Computed values

SnGeAs2Se2 (Pnna) was studied in r2SCAN+D3(BJ), where its mass density equals 4.988 g/cm^3, its average nearest-neighbor distance equals 2.423 Å, its a-axis length equals 5.126 Å, its b-axis lattice constant equals 10.78 Å, its cell parameter along the c axis equals 12.03 Å and its avg. distance from Ge to its 4 NNs equals 2.422 Å. Within r²SCAN, Cu2AgB (copper silver boride) (R3m) is found to have a mass density of 8.480 g/cm^3, an average nearest-neighbor distance of 2.265 Å, an a-axis length of 2.754 Å, a cell parameter along the c axis of 21.99 Å and an avg. NN distance at the Cu site (3 neighbors) of 2.102 Å. Within r²SCAN, InB5P4As2 (P3m1) is found to have a mass density of 4.194 g/cm^3, an average nearest-neighbor distance of 2.032 Å, an a-axis length of 3.210 Å, a cell parameter along the c axis of 19.64 Å and an avg. NN distance at the B site (4 neighbors) of 1.981 Å. L21 Co2FeAl (-3.6% strain applied along the [001] axis) was studied in r²SCAN, where its mass density equals 7.447 g/cm^3, its average nearest-neighbor distance equals 2.442 Å, its minimum first-shell distance around Al equals 2.442 Å, its maximum first-shell bond length around aluminum equals 2.442 Å and its ⟨ε⊥⟩ equals 1.227 %. Within r²SCAN, Cd2HgTe3 (cadmium mercury telluride) (Imm2) is found to have a mass density of 6.331 g/cm^3, an average nearest-neighbor distance of 2.840 Å, an a-axis length of 4.646 Å, a b-axis lattice constant of 13.92 Å, a cell parameter along the c axis of 6.556 Å and an avg. NN distance at the Hg site (4 neighbors) of 2.848 Å. Within r²SCAN, intermetallic Ti4MoAl (P4/mmm) is found to have a mass density of 5.317 g/cm^3, an average nearest-neighbor distance of 2.748 Å, an a-axis length of 3.187 Å, a cell parameter along the c axis of 9.667 Å and an avg. NN distance at the Ti site (14 neighbors) of 2.958 Å. Within r²SCAN, SrGe2Te3 (P-3m1) is found to have a mass density of 5.601 g/cm^3, an average nearest-neighbor distance of 3.082 Å, an a-axis length of 4.389 Å, a cell parameter along the c axis of 10.94 Å and an avg. NN distance at the Ge site (6 neighbors) of 3.040 Å. Within r²SCAN, BaCa3Te4 (Pm-3m) is found to have a mass density of 4.436 g/cm^3, an average nearest-neighbor distance of 3.300 Å, an a-axis length of 6.600 Å and an avg. NN distance at the Ca site (6 neighbors) of 3.300 Å.